First-principles data

HSEsol gives the (110) tetragonal Rh$_4$NiIn$_5$ surface (P4/mmm) (4.4-Å-thick slab) (remark: doubtful: it includes the strain energy of another functional's geometry) a surface energy of 1.54 J/m².

PBEsol gives substitutional silver on the magnesium site ($\mathrm{Ag_{Mg}}$) in tetragonal Mg$_2$PdBi (P4/mmm) (substituted fraction x = 1/16) a substitution energy of 0.67 eV.

r2SCAN gives substitutional lutetium on the yttrium site ($\mathrm{Lu_{Y}}$) in monoclinic Ba$_2$YB$_2$O$_6$Cl (P2$_1$/m) (substituted fraction x = 1/4) a substitution energy of 0.17 eV.

PBEsol gives neutral cobalt on the aluminum site ($\mathrm{Co_{Al}}$) in trigonal CoCuAl (P3m1) (27-atom cell, μ$_i$ = μ$_i$(pure element)) a formation energy of -0.31 eV.

TASK gives orthorhombic Mg$_3$S$_2$Se (Immm) a calculated band gap of 4.44 eV.

r2SCAN gives a neutral Zr vacancy in HfZr2TiSi8 (Amm2) (36-atom cell) a mean outward shift of the defect site's first shell of neighbours of -0.123 Å and a largest shift of a host atom of 0.238 Å.

r2SCAN+rVV10 predicts that the (11-20) surface of Sc4IrCoNi2 (R-3m) (11.1 Å film) has a work function of 3.93 eV.

PBEsol+DMFT predicts that a neutral platinum-site vacancy ($\mathrm{V_{Pt}}$) (site 3 of 4) in tetragonal Zr$_2$FePt$_9$ (P4/mmm) (24-atom host supercell) (remark: not the ground state) has a largest lasting moment of a d shell in the paramagnet of 2.995 μB and a largest instantaneous moment of a d shell of 3.103 μB.

r2SCAN predicts that the (100) monoclinic MgBiS$_2$Br surface (C2/m) (12.6-Å-thick slab) has a surface energy of 0.39 J/m².

r2SCAN+D3(BJ)-ATM+SOC gives a neutral boron interstitial ($\mathrm{B_{i}}$) in monoclinic Hf$_5$Te$_8$ (C2/m) (26-atom host supercell, Hf-rich regime) (remark: doubtful: it includes the strain energy of another functional's geometry) a formation energy of 2.25 eV.

r2SCAN predicts that a neutral titanium-site vacancy ($\mathrm{V_{Ti}}$) in rhombohedral TiTaCo$_3$Cu (R3m) (24-atom cell, μ$_i$ = μ$_i$(pure element)) has a formation energy of 1.44 eV.

r2SCAN+D3(BJ) gives tetragonal BaMgIn$_3$ (I-4m2) a volume of 28.9 Å³ per atom.

r2SCAN gives the (311) cubic Pd surface (Fm-3m) (3.5-Å-thick slab) a mean distance to the nearest neighbour of 2.682 Å, a distance between the film's outermost nuclei of 2.229 Å and a shortest distance between two atoms of 2.660 Å.

HSE06 gives neutral hafnium on the copper site ($\mathrm{Hf_{Cu}}$) in tetragonal Hf$_4$CuZn (P4/mcc) (24-atom host supercell) a density of states within about 0.4 eV of the Fermi level of 0.720 states/eV per atom.

r2SCAN+rVV10 predicts that rhombohedral Sc$_4$Rh$_2$CoZn (R-3m) has a density of states within about 0.4 eV of the Fermi level of 0.501 states/eV per atom.

r2SCAN gives the (110) cubic TiMnFeAl surface (F-43m) (6.2-Å-thick slab) (remark: doubtful) a density of states within about 0.2 eV of the Fermi level of 0.675 states/eV per atom, a spin polarisation near the Fermi level of -23.21 % and a largest spin moment on one atom of 3.436 μB.

r2SCAN gives the (001) surface of Li2TeS3 (P21/c) (3.8 Å film) an electron affinity of 3.85 eV.

HISS predicts that the (100) tetragonal Pb$_4$GeTe$_5$ surface (I4) (15.0-Å-thick slab) has an ionization potential of 5.13 eV.

HSEsol predicts that the (010) orthorhombic La$_5$NiTe$_2$ surface (Pbam) (12.5-Å-thick slab) has a calculated band gap of 0.00 eV.

TM predicts that a sheet of Hf2ZrS4Se2 has an ionization potential of 6.22 eV.

r2SCAN gives orthorhombic MgGeN$_2$ (Pna2$_1$) a hole mass (harmonic mean over directions) of 0.630 m_e.

PBEsol predicts that substitutional scandium on the copper site ($\mathrm{Sc_{Cu}}$) in chalcopyrite CuInTe$_2$ (substituted fraction x = 1/8) (remark: doubtful) has a substitution energy of -0.67 eV.

SCAN predicts that substitutional sulfur on the oxygen site ($\mathrm{S_{O}}$) (site 4 of 9) in triclinic YZr$_4$O$_9$ (P1) (S doping level: 11.1%) has a density of states within about 0.4 eV of the Fermi level of 0.258 states/eV per atom.

PBEsol predicts that Nb substituting for Zr (8-fold site) in Mn5Si3-type Zr5Si3 (P63/mcm) (1 in 20) has a substitution energy of 0.12 eV.

MACE-MPA-0 (machine-learned potential) predicts that tetragonal Ta$_6$CrRu (I4/mmm) has a lowest optical phonon at the zone centre (negative if imaginary) of 102.2 cm⁻¹.

vdW-DF3-opt1 gives rhombohedral Nb$_3$Mo$_3$CuAl (R3) a density of states within about 0.4 eV of the Fermi level of 1.096 states/eV per atom.

r2SCAN predicts that a neutral Mg vacancy in Mg2Au9Zn (P4/mmm) (24-atom cell, from the pure elements) has a formation energy of 1.74 eV.

PBEsol predicts that the (010) orthorhombic LaZnAl surface (Pnma) (9.3-Å-thick slab) has a surface energy of 1.20 J/m².

DD-PBE0 gives tetragonal Cd$_2$HgZnTe$_4$ (P-42m) a calculated widest gap near the Fermi level of 0.927 eV and a calculated gap between filled and empty levels of 0.927 eV.

MACE-MPA-0 (machine-learned potential) predicts that monoclinic SrS$_6$ (C2/c) has an elastic Debye temperature of 163.6 K.

r2SCAN+SOC predicts that a neutral vanadium-site vacancy ($\mathrm{v_{V}}$) (14-fold site) in rhombohedral V$_8$W$_5$ (R-3m) (52-atom host supercell) has a density of states within about 0.4 eV of the Fermi level of 0.836 states/eV per atom.

Stillinger-Weber (force field) gives Zn3HgSe2Te2 (Cm) a transverse speed of sound in a polycrystal of 1.994 km/s and an elastic Debye temperature of 222.2 K.